Simulation summary

When Sb at the coincidence interface of Mo(110) with Ru(0001) (one solute atom per 1.05 nm², matched at 15:16 surface cells, rotated by 24.7°, Ru strained by 3% and 0.9%) is calculated with RPBE (remark: not checked against measurements; an idealized interface, with no sites tried inside the Ru), the impurity segregation energy from substitutional solution in bulk molybdenum, energetically most favourable site (negative if bound) is -0.56 eV. When Ar segregant at the Σ3 (112)[1-10] STGB in bcc Mo (solute concentration at the boundary of 1 atom/0.73 nm²) is calculated with DFT (PBEsol) (remark: the same calculation in r2SCAN missed its lab check), the impurity segregation energy from substitutional solution in bulk molybdenum, energetically most favourable site (negative if bound) is -0.54 eV. When Mn segregated to the coincidence interface between Mo(110) and TiN(001) (areal solute density 1/0.84 nm⁻², commensurate 12:10 surface cells, θ = 26.2°, ε(TiN) = -1.9%, -4.1%) is calculated with RPBE (remark: not checked against measurements; an idealized interface, with no sites tried inside the TiN), the impurity segregation energy from substitutional solution in bulk molybdenum, energetically most favourable site (negative if bound) is -0.42 eV. When Ta at the coincidence interface of Mo(110) with two sheets of graphene (1.12 nm² per solute atom, 16:22 coincidence of surface unit cells, 6.2° in-plane rotation, strain in graphene of -0.1% and -2.6%) is calculated with r2SCAN+rVV10 (remark: not checked against measurements; an idealized interface, with no sites tried inside the graphene), the impurity segregation energy from substitutional solution in bulk molybdenum, energetically most favourable site (negative if bound) is -0.16 eV. When Ge segregant at the O-terminated Mo(110)/SiO2(0001) coincidence interface (SiO2 as α-quartz) (areal solute density 1/1.19 nm⁻², commensurate 17:6 surface cells, θ = 4.7°, ε(SiO2) = -0.9%, -4.3%) is calculated with DFT (PBEsol) (remark: not checked against measurements; an idealized interface, with no sites tried inside the SiO2; the partner has distorted), the impurity segregation energy from substitutional solution in bulk molybdenum, energetically most favourable site (negative if bound) is -0.97 eV. We ran RPBE on Mg segregant at the Ta-terminated Mo(110)/WC-type TaN(0001) coincidence interface (areal solute density 1/1.05 nm⁻², commensurate 15:14 surface cells, θ = 0.4°, ε(TaN) = 1.4%, -0.7%) (remark: not checked against measurements; an idealized interface, with no sites tried inside the TaN) and found that its impurity segregation energy from substitutional solution in bulk molybdenum, energetically most favourable site (negative if bound) is -0.03 eV.